Computed values

HSE06 predicts that the aluminum–aluminum complex (Al_Y–Al_Y) in C-type Y2O3 (charge -1, spin 1/2, on the Y site with 6 O at a mean 2.28 Å and the Y site with 6 O at a mean 2.28 Å, about C1 symmetry, nucleus: Y with 6 O at 2.23 to 2.39 Å, 3.76 Å from the atom with the most spin) (remark: hardly checked against measurements for such a metal; the orbital term is left out, and may be large; the isotropic part lacks core polarization) has a principal ⁸⁹Y hyperfine value (smallest in size) of -36.8 MHz, a principal ⁸⁹Y hyperfine value (middle in size) of -38.2 MHz and a principal ⁸⁹Y hyperfine value (largest in size) of -49.9 MHz.

HSE06 gives F on O's site next to Y on Hf's site in monoclinic HfO2 in P21/c (charge -1, spin 1/2, on the O site with 3 Hf at a mean 2.08 Å, about C1 symmetry, nucleus: Y with 6 O at 2.15 to 2.33 Å and 1 F at 2.24 Å, part of the defect, 4.22 Å from the atom with the most spin) (remark: hardly checked against measurements for such a metal; the isotropic part lacks core polarization) a principal ⁸⁹Y hyperfine value (smallest in size) of 0.01 MHz, a principal ⁸⁹Y hyperfine value (middle in size) of 0.04 MHz and a principal ⁸⁹Y hyperfine value (largest in size) of 0.09 MHz.